First-principles data

PET-OMAD-S+D3(BJ) (machine-learned potential) gives Cu$_{2}$AlBSe$_{4}$ in I-4 a lowest optical-branch frequency at the BZ center (negative for an imaginary mode) of 61.10 cm^-1.
GGA-PBEsol predicts that MoCu3Te4 in P-43m has a lowest optical-branch frequency at the BZ center (negative for an imaginary mode) of 57.33 cm^-1.
PET-OMat-S (machine-learned potential) predicts that Cs$_{2}$Pt$_{4}$SeS$_{5}$ in Cm has a lowest optical-branch frequency at the BZ center (negative for an imaginary mode) of 32.30 cm^-1.
PET-MAD-S 1.6 (machine-learned potential) predicts that SnPb$_{4}$SeTe$_{4}$ in I4/mmm has a lowest optical-branch frequency at the BZ center (negative for an imaginary mode) of -90.53 cm^-1.
PET-OMat-S (machine-learned potential) predicts that Sr$_{2}$Sb$_{3}$AsP$_{2}$ in P1 has a lowest optical-branch frequency at the BZ center (negative for an imaginary mode) of 53.77 cm^-1.
PET-OMat-S (machine-learned potential) gives Hf$_{4}$CrN$_{5}$ in R-3m a lowest optical-branch frequency at the BZ center (negative for an imaginary mode) of 76.98 cm^-1.
GGA-PBEsol predicts that WPd$_{8}$ in I4/mmm has a lowest optical-branch frequency at the BZ center (negative for an imaginary mode) of 113.7 cm^-1.
MACE-MPA-0 (machine-learned potential) gives HgZnSi$_{2}$O$_{6}$ in P3m1 a lowest optical-branch frequency at the BZ center (negative for an imaginary mode) of 18.79 cm^-1.
EAM (force field) gives Ti$_{8}$Co$_{3}$Ag in P4/mmm a lowest optical-branch frequency at the BZ center (negative for an imaginary mode) of 53.30 cm^-1.
rVV10 gives C$_{16}$H$_{6}$N$_{4}$O$_{4}$ in P2$_{1}$ (under an applied pressure of 1.5 GPa) a lowest optical-branch frequency at the BZ center (negative for an imaginary mode) of 34.32 cm^-1.
MACE-MPA-0 (machine-learned potential) gives WRhCoCu in F-43m a lowest optical-branch frequency at the BZ center (negative for an imaginary mode) of 135.9 cm^-1.
PET-MAD-S 1.6 (machine-learned potential) predicts that RbGaP in C2/m has a lowest optical-branch frequency at the BZ center (negative for an imaginary mode) of 66.33 cm^-1.
GGA-PBEsol gives Mn$_{5}$In$_{2}$Al in I4/mmm a lowest optical-branch frequency at the BZ center (negative for an imaginary mode) of 113.8 cm^-1.
DFT-LDA predicts that a sheet of PbFI has a lowest optical-branch frequency at the BZ center (negative for an imaginary mode) of 42.27 cm^-1.
PET-OMat-S (machine-learned potential) predicts that FeCuP$_{2}$O$_{6}$ in R3 has a lowest optical-branch frequency at the BZ center (negative for an imaginary mode) of -61.02 cm^-1.
PET-OMat-S (machine-learned potential) predicts that orthorhombic Ru2RhAgAl6 in Amm2 has a lowest optical-branch frequency at the BZ center (negative for an imaginary mode) of 66.95 cm^-1.
GGA-PBEsol predicts that Sc$_{4}$ZrN$_{5}$ in I4/m has a lowest optical-branch frequency at the BZ center (negative for an imaginary mode) of 240.4 cm^-1.
PET-OMat-S (machine-learned potential) predicts that Sc$_{4}$Pt$_{2}$PdNi in R-3m has a lowest optical-branch frequency at the BZ center (negative for an imaginary mode) of 41.04 cm^-1.
PET-OMAD-S+D3(BJ) (machine-learned potential) gives HgCd$_{2}$S$_{2}$Se in R3m a lowest optical-branch frequency at the BZ center (negative for an imaginary mode) of 23.34 cm^-1.
r²SCAN gives ordered CdSe$_{0.5}$Te$_{0.5}$ in P-4m2 a lowest optical-branch frequency at the BZ center (negative for an imaginary mode) of 37.29 cm^-1.
PET-OMAD-S (machine-learned potential) gives BaZnIn in P-6m2 a lowest optical-branch frequency at the BZ center (negative for an imaginary mode) of 89.82 cm^-1.
SevenNet-0+D3(BJ) (machine-learned potential) gives C2H14F4O5SeZr in P-1 a lowest optical-branch frequency at the BZ center (negative for an imaginary mode) of 37.14 cm^-1.
PET-OMat-S (machine-learned potential) gives FeMn$_{2}$Te$_{4}$ in C2/m a lowest optical-branch frequency at the BZ center (negative for an imaginary mode) of 58.99 cm^-1.
HSE gives Pd$_{2}$Cu$_{3}$In$_{2}$ in C2/m a lowest optical-branch frequency at the BZ center (negative for an imaginary mode) of 62.44 cm^-1.